SevenNet-0 (machine-learned potential) predicts that Ga2NP (space group R3m) (biaxial ε_∥ = +1.5%, (0001) plane) has a strain-induced change in total energy of 2.933 meV atom⁻¹ and an average in-plane normal stress (+ tensile, − compressive) of 1.902 GPa.
CHGNet 0.3.0 (machine-learned potential) predicts that MgCN2 (space group R-3m) (-0.5% uniaxial strain along [0001]) has a strain-induced change in total energy of 0.211 meV atom⁻¹ and a σ (uniaxial, tension positive) of -1.066 GPa.
rev-vdW-DF2 predicts that TeSe2 (space group R-3m) (+3% biaxial strain in the (0001) plane, other dimensions held) has a strain-induced change in total energy of 13.74 meV atom⁻¹ and an average in-plane normal stress (+ tensile, − compressive) of 2.502 GPa.
PET-OMAD-S+D3(BJ) (machine-learned potential) predicts that sulfuric anhydride (space group P2_1/c) (biaxial ε_∥ = +1%, (010) plane) has a strain-induced change in total energy of 0.177 meV atom⁻¹ and an average in-plane normal stress (+ tensile, − compressive) of 0.195 GPa.
HSE06+D3(BJ) gives hafnium tin platinum selenide (Hf2SnPtSe8) (space group P2/m) (-2.4% uniaxial strain parallel to [100]) a strain-induced change in total energy of 3.510 meV atom⁻¹ and a σ (uniaxial, tension positive) of -2.084 GPa.
SevenNet-l3i5+D3(BJ) (machine-learned potential) predicts that CdFO2Sb (space group P2_1/m) (biaxial ε_∥ = +1%, (100) plane) has a strain-induced change in total energy of 1.162 meV atom⁻¹ and an average in-plane normal stress (+ tensile, − compressive) of 1.184 GPa.
MACE-MPA-0 (machine-learned potential) predicts that Cu2MgSe4Si (space group Pmn2_1) (+1.2% uniaxial strain parallel to [010]) has a strain-induced change in total energy of 0.522 meV atom⁻¹ and a σ (uniaxial, tension positive) of 0.623 GPa.
PET-MAD-S 1.6 (machine-learned potential) predicts that CsH6InLiRb (space group P3m1) (biaxial ε_∥ = +0.8%, (0001) plane) has a strain-induced change in total energy of 0.305 meV atom⁻¹ and an average in-plane normal stress (+ tensile, − compressive) of 0.344 GPa.
GFN1-xTB (tight binding) gives Al5As2BiP2 (space group R3m) (biaxial ε_∥ = -0.5%, (0001) plane) a strain-induced change in total energy of 0.444 meV atom⁻¹ and an average in-plane normal stress (+ tensile, − compressive) of -0.546 GPa.
DFT-PBEsol gives SrMgZn2Ge2 (space group P-3m1) (-2.4% biaxial strain in the (0001) plane, other dimensions held) (remark: doubtful: two programs disagree under PBEsol) a strain-induced change in total energy of 13.84 meV atom⁻¹.
DFT (r2SCAN) predicts that Cu2HgSe4Si (space group I-42m) (biaxial ε_∥ = -3%, (001) plane) has a strain-induced change in total energy of 9.685 meV atom⁻¹ and an average in-plane normal stress (+ tensile, − compressive) of -2.359 GPa.
DFT (LDA) predicts that BrHIY (space group P6_3mc) (+2% uniaxial deformation along [0001], cell otherwise fixed) has a strain-induced change in total energy of 0.651 meV atom⁻¹ and a σ (uniaxial, tension positive) of 0.525 GPa.
MACE-MPA-0 (machine-learned potential) predicts that TaMo8 intermetallic (space group I4/mmm) (sheared by +2.25% between the [001] and [100] axes) has a strain-induced change in total energy of 2.121 meV atom⁻¹ and a σ_shear of 1.905 GPa.
rVV10 predicts that tin lead oxide (SnPb2O4) (space group P1) ((001) biaxial strain, ε_∥ = +4.5%, ε_⊥ = 0) has a strain-induced change in total energy of 22.99 meV atom⁻¹ and an average in-plane normal stress (+ tensile, − compressive) of 4.175 GPa.
EAM (force field) predicts that CuAl2-type NiTa2 (space group I4/mcm) (biaxial ε_∥ = +1%, (100) plane) has a strain-induced change in total energy of 1.299 meV atom⁻¹ and an average in-plane normal stress (+ tensile, − compressive) of 1.327 GPa.
PET-OMAD-S (machine-learned potential) gives In2BiSbSe4 (space group P2/m) (+0.8% biaxial strain in the (001) plane) a strain-induced change in total energy of 0.360 meV atom⁻¹ and an average in-plane normal stress (+ tensile, − compressive) of 0.265 GPa.